Crystal	Space group	Theory	Wigner coherence term as a fraction of the total lattice thermal conductivity at room temperature (r2SCAN, Boltzmann transport) [%]	κ_L anisotropy (max/min) at room temperature from the r²SCAN phonon BTE	Lattice thermal conductivity along the least conductive direction at room temperature (r2SCAN) [W/(m·K)]	Mean relative phonon linewidth at room temperature (BTE, r2SCAN) [%]	Lattice thermal conductivity (κ_xx + κ_yy + κ_zz)/3 at room temperature (r2SCAN, BTE) [W/(m·K)]
InSbO4	P21/c	Boltzmann equation in r2SCAN	1.11	1.37	19.0	0.93	21.40